r²SCAN ΔSCF predicts that an O atom (of a hydroxyl; neighbours Ga at 1.92 Å (which has 5 O), Ga at 2.06 Å (5 O); H at 0.979 Å; 0.98 Å from the defect) at interstitial H (charge -1; as a hydroxyl; nearest metals Ga at 2.4 Å, Ga at 2.6 Å, Zn at 2.9 Å, In at 2.9 Å and Zn at 3.0 Å) in amorphous form of InGaZnO₄ (remark: a learned potential made the glass; it may ionize in a larger cell; metals trap two of the electrons, and in HSE06 such forms are almost never as stable as charge +1; includes a lasting rearrangement of the glass; without the cell's charged background, about 0.2 eV higher per unit of positive charge) has an O 1s binding energy relative to the average for oxygen in the defect-free film of 1.82 eV. r2SCAN gives migration of the O interstitial in niobium metal (Im3̄m) (rate-limiting transition state for 3D diffusion, O adjacent to 4 Nb) (remark: rough, from a coarse k-mesh) an Ω_rel of 10.3 Å3. RPBE-D3//r²SCAN+rVV10 predicts that hexafluorobutadiene adsorbed on bare monoclinic HfO2(-111) (coverage 0.76 per nm², intact) (remark: not checked against measurements; at best metastable, as a reacted form is lower in r2SCAN+rVV10) has a ΔE_ads (negative means binding) of -1.08 eV. CCSD(T) with measured sublimation enthalpies and rev-vdW-DF2's formation energy of the solid predicts that the reaction Pt(CH3)2(cod)(g) + 1/2 Si2Cl6(g) → PtSi(s) + CH2CHCCH(g) + 1/2 C2H4(g) + 3/2 C2H2(g) + 2 CH3(g) + 3 HCl(g) (cod: 1,5-cyclooctadiene) has a reaction enthalpy at 298 K of 9.22 eV. harmonic transition-state theory on optB88-vdW//rev-vdW-DF2 predicts that Mo(OH)Cl₄* → MoOCl₄* + H* on the Si-terminated tetragonal MoSi₂(112) surface (remark: the same calculation in rev-vdW-DF2 missed its lab check on barriers; the surface itself rearranges) has a log₁₀(k_−1/s⁻¹), reverse step, per site with θ = 1 for each reacting adsorbate, T = 300 °C of 2.2. transition-state theory on r²SCAN+rVV10 predicts that the reaction GeCl2(g) + H* → GeHCl2* (insertion in a surface bond) at a surface Ge atom next to Si on H/Si(001)-(2×1) surface (periodic cell with a 2.36 nm² cross section) (remark: not checked against measurements) has a log10(r/s⁻¹) per free site from the gas at 1 Torr and 400 °C of -3.2, a log10(r/s⁻¹) per free site from the gas at 1 Torr and 600 °C of -2.2, a log10(r/s⁻¹) per free site from the gas at 1 Torr and 800 °C of -1.4, a log10(r/s⁻¹) per free site from the gas at 1 Torr and 1000 °C of -0.9, a base-10 logarithm of the forward reaction rate constant (s⁻¹) from the adsorbed complex at 400 °C of 3.6 and a base-10 logarithm of the forward reaction rate constant (s⁻¹) from the adsorbed complex at 600 °C of 5.6. ωB97M-V/SMD//B3LYP-D4 predicts that water-induced Ga–As bond scission in aqueous Ga(OH)₂(H₂O)-AsH₂ (a molecular model of GaAs) (microsolvated by 4 additional waters, hydrolysis in pure water) (remark: this method missed its lab check; in ωB97M-V/SMD it lies below a neighboring minimum, so is no barrier from that side; includes the metal's uptake of water; the metal may hold too few waters) has a ΔG_TS2 relative to the free reactants (Ga-As breaking, T = 25 °C) of 21.6 kJ/mol. harmonic transition-state theory on optB88-vdW//rev-vdW-DF2 gives the reaction RhH(PF3)4* → Rh(PF3)4* + H* on Si-terminated MnP-type RhSi(011) (axes b < a < c) (remark: the same calculation in rev-vdW-DF2 missed its lab check on barriers) a log10 of the forward rate constant in s⁻¹ at 200 °C of 9.5, a log10 of the forward rate constant in s⁻¹ at 300 °C of 10.0, a log10 of the forward rate constant in s⁻¹ at 400 °C of 10.4, a log₁₀(k_−1/s⁻¹), reverse step, per site with θ = 1 for each reacting adsorbate, T = 300 °C of 4.3 and a log10 of the reaction probability per gas-surface collision at 300 °C of -0.4. ωB97M-V/C-PCM//B3LYP-D4 predicts that the wet-etch step in which aqueous HF₂⁻ breaks the SiH(OH)-Si bond on a Si(100)-like edge of the H-capped Si10 cage (plus 3 explicit H2O, etchant conc. 1 M, proceeding associatively) (remark: this method missed its lab check; the vibrations don't confirm a saddle) has a ΔG‡ of TS2 (Si–Si scission, 25 °C) measured from the separated reactants of 49.8 kJ/mol. PBEsol predicts that rock-salt TiC (Fm-3m) (remark: not checked against measurements) has a ρ₀λ figure of merit in the constant-mean-free-path approximation of 23.4 ×10⁻¹⁶ Ω m². r²SCAN+rVV10 gives fluorine-modified β-Si₃N₄(101̄0), obtained from the clean surface by replacing 4.5 N/nm² with 3 F apiece (lateral cell area of 1.32 nm²) (remark: a rebuilt layer, which a real surface needn't reach; from a provisional projection) an average ICOHP of the F-Si bonds for added F coordinated to 1 Si of -9.14 eV and an ICOBI-derived mean bond order of F–Si bonds formed by added F having 1 Si in the first coordination shell of 0.69. r²SCAN+rVV10 gives a shorted capacitor of tetragonal (P4mm) BaTiO3 (001) between Rh-ended RhAl(001) electrodes (16 cation planes thick, ending in TiO2 below and BaO above, CsCl-type RhAl strained to fit the film, abrupt single-domain model, polarized toward the top interface, at the interface that the polarization points away from) (remark: not checked against measurements; the electrode is strained by up to 5.7%) an areal density of O(film)–Rh(electrode) contacts of 12.7 per nm², a minimum d(O–Rh) across the interface (film O, electrode Rh) of 2.08 Å, a mean interfacial bond length between film O and electrode Rh of 2.08 Å, an areal density of Ti(film)–Rh(electrode) contacts of 25.4 per nm², a minimum d(Ti–Rh) across the interface (film Ti, electrode Rh) of 2.95 Å and a mean interfacial bond length between film Ti and electrode Rh of 2.95 Å. r²SCAN+rVV10 on rescaled PBEsol geometries gives adsorbed atomic H on the (111) surface of platinum (Fm3̄m) (fcc-hollow H, 3-fold coordinated by terrace Pt in the middle of a terrace 13.6 Å across, non-reconstructed (557) slab with close-packed A-type edges (square microfacets), 8.3 Å of step per adsorbate) (remark: not checked against measurements; a single point with large forces left, so relaxing it would change the energy) an E − E(most stable terrace site) of 0.06 eV. ωB97M-V//ωB97X-D3(BJ) gives the gas-phase dissociation SnOI2⁺ → SnOI + I⁺ (remark: not checked against measurements) a ΔE of dissociation at 0 K of 2.97 eV. r2SCAN gives amorphous indium gallium oxide (In:Ga = 1:1 in atomic ratio) with interstitial hydrogen (simulation cell of 180 atoms, sample ID 3) (remark: a learned potential made the glass; not checked against measurements) an all-O-site mean energy relative to the global minimum found, q = +1 of 0.98 eV and a standard deviation of the energy over all O sites, charge +1 of 0.37 eV. r²SCAN+rVV10 gives (cyclopentadienyl)tris(dimethylamido)hafnium adsorbed on a full inhibitor layer of butylamine (bound by BuNH2 → C4H10N* + ½ H2; 2.5 per nm²), less one molecule per cell, on bare Ru(0001) (1.57 nm² cell) (remark: not checked against measurements) an adsorption energy for molecular (undissociated) adsorption, negative if favourable of -1.98 eV. PBE0-D3(BJ) gives the gas-phase reaction Ti(NEt2)4 → TiH(NEt2)3 + EtN=CHMe (remark: not checked against measurements) a ΔH_rxn at 298 K of 167.7 kJ/mol and an entropy of reaction at 298 K and 1 bar of 198 J/(mol K). r²SCAN+rVV10 predicts that hydroxylated wurtzite ZnO(0001) bearing 5.6 μ-OH per nm², after Br replaced 3.7 OH per nm² (lateral cell area of 1.08 nm²) (remark: from a provisional projection; the polar slab has an unscreened field) has an initial-state average ICOHP of the back bonds to O left unbroken, for surface Zn that gains 1 added Br neighbors of -1.98 eV and a mean ICOHP of the intact Zn–O back bonds after modification, for surface Zn bonded to 1 added Br of -1.96 eV. rev-vdW-DF2//r²SCAN+rVV10 gives the reaction OctSH → C8H17S* + H* (by S-H scission; OctSH = 1-octanethiol) on W(110) (clean surface) (lateral cell area: 1.48 nm²) (remark: r2SCAN+rVV10 missed its lab check on barriers; crowded by its periodic images) a barrier height measured from the adsorbed state of 0.24 eV and a transition-state level, with the zero of energy at the separated reactants of -2.02 eV. r²SCAN+rVV10 gives a neutral Sn atom on Si's site in clean Sb-terminated Si(001)-(2×1) (2.36 nm² slab cell) (remark: includes a rearrangement of the surface) a mean length of the Sn atom's bonds to the host (in the third atomic layer (under a dimer row)) of 2.52 Å. HSE06 gives an O vacancy near the interface of Al2O3 on Al0.25Ga0.75N(0001) (2.7 Å into the amorphous Al2O3 from interface 1, the Ga face, (0001), of Al0.25Ga0.75N against Al2O3, at a site bonded to 4 Al) (remark: one site in one model; shallow levels aren't counted; includes a wider rearrangement of the stack; a lower structure may be missing) a preferred charge state in the p-type limit (Fermi level at the Al₀.₂₅Ga₀.₇₅N VBM) of 2 e and a lowest-energy charge state with the Fermi level at the Al₀.₂₅Ga₀.₇₅N CBM of 0.00 e. r²SCAN+rVV10 with PBEsol's Born charges and ε∞ predicts that rutile TiO₂ ((111) film strained 25% of the way to the lattice of SnO2, space group C2, the ideal rutile cell's axes a ≤ b, single domain at 0 K and fixed strain) (remark: this method missed its lab check; its symmetry isn't settled; undoped rutile TiO2 comes out much too soft) has an orientationally averaged static dielectric constant of 395, an out-of-plane static κ of 295, a static relative permittivity along the a axis of 276, a static dielectric tensor component ε_bb of 276 and a static relative permittivity along the c axis of 630. PBE0-D3(BJ)/SMD//B3LYP-D4 gives the reaction of HF with SiH(GeH₃)(SiH₃)₂ in water to give SiHF(SiH₃)₂ and GeH₄ (undissociated species, c = 1 mol/L, pure H2O as implicit solvent only) (remark: checked against only a few measurements; the continuum hydrates HF too weakly) a reaction Gibbs energy Δ_rG at 25 °C of -57.9 kJ/mol. r²SCAN+rVV10//rev-vdW-DF2 predicts that atomic Cl on I-precovered Rh(111) (6.0 I/nm²) (simulation cell of 1.01 nm² in the surface plane) (remark: the same calculation in rev-vdW-DF2 missed its lab check on clean surfaces; the slab's lower magnetic state isn't used) has a binding energy to the surface (negative if bound) of -3.11 eV and a change in adsorption energy relative to the clean surface (positive = weaker binding) of 0.70 eV. r²SCAN-D4//ωB97X-D3(BJ) gives the gas-phase dissociative electron attachment e⁻ + SiH3(CH2SiMe3) → SiH2(CH2SiMe3)⁻ + H (remark: not checked against measurements) a thermochemical threshold at 0 K of 2.55 eV. r²SCAN-D4//PBE0-D3(BJ) gives the gas-phase reaction GaH2(NEt2) → GaH(NEt2) + H (remark: not checked against measurements) a BDE at 298 K of 330.0 kJ/mol. CCSD(T)//PBE0-D3(BJ) gives the gas-phase reaction Y(NMe2)3 + NH3 → Y(NH2)(NMe2)2 + HNMe2 (remark: not checked against measurements; the saddle lies below the separated products; the reactants first form a complex; the barrier from the reactants' complex may be much higher) a ΔH^‡ at 298 K for one step, referenced to isolated reactants of -57.9 kJ/mol. PBE0-D3(BJ)/SMD//B3LYP-D4 gives the aqueous cleavage of the Si-Ge bond of SiH2(GeH3)-GeH3 (a cluster model of SiGe) by HCl (3 further explicit waters, etchant at 1 mol/L, its parts already together, direct path with no adduct) (remark: this method missed its lab check) a ΔG of the reactant complex vs. separated reactants (25 °C) of 30.4 kJ/mol, an intermediate free energy referenced to the free reactants (bond broken, entering group bonded to the centre, 25 °C) of 114.5 kJ/mol and a Gibbs free energy of the product complex relative to the separated reactants at 25 °C of 3.3 kJ/mol. scalar-relativistic r²SCAN gives the nitrogen–manganese neutral-atom pair in isolation (energetically most favorable electronic state identified) an energy of the HOMO with the atoms 0.125 Å apart of -3.85 eV, an energy of the HOMO with the atoms 0.15 Å apart of -3.79 eV, an energy of the HOMO with the atoms 0.2 Å apart of -3.71 eV, an energy of the HOMO with the atoms 0.25 Å apart of -3.80 eV, an energy of the HOMO with the atoms 0.3 Å apart of -3.91 eV and an energy of the HOMO with the atoms 0.35 Å apart of -3.96 eV. transition-state theory on RPBE//r²SCAN+rVV10 predicts that the reaction PH3(g) → PH2* + H* (dissociative adsorption; PH2 goes to the Si atom and H to the Ga atom) at the two atoms of one dimer (bare Si and bare Ga) on clean (001) surface of silicon with 2×1 periodicity (2.36 nm² slab cell) (remark: r2SCAN+rVV10 missed its lab check on barriers; the adsorbed state is at another site) has a log10 of the surface reaction rate constant in s⁻¹, starting from the adsorbed state, at 400 °C of 5.3, a log10 of the surface reaction rate constant in s⁻¹, starting from the adsorbed state, at 600 °C of 7.0, a log10 of the surface reaction rate constant in s⁻¹, starting from the adsorbed state, at 800 °C of 8.1 and a log10 of the surface reaction rate constant in s⁻¹, starting from the adsorbed state, at 1000 °C of 8.8. DD-PBE0 on r²SCAN+rVV10 geometries predicts that anatase TiO₂ co-doped with 1 La substituting for Ti and 1 interstitial Li per 8 formula units (relaxed to zero stress, lowest-energy configuration sampled, SG P1) (remark: not checked against measurements) has a calculated bandgap energy of 3.39 eV. HISS predicts that interstitial O in amorphous In-Ga-Zn oxide (In:Ga:Zn = 2:1:2) (at a site where it rests at charge 0 as a peroxide ion, with O bonded to Zn at 1.99 Å, Zn at 1.99 Å, and O bonded to Zn at 1.96 Å, In at 2.24 Å, Fermi level at the conduction band minimum, against ½O2) (remark: a learned potential made the glass; not checked against measurements, and a related check on crystals missed; a single hole may be bound too weakly; one site in one model; a lower form of another sort isn't counted) has a charged-state formation energy (q = -1) of 0.13 eV.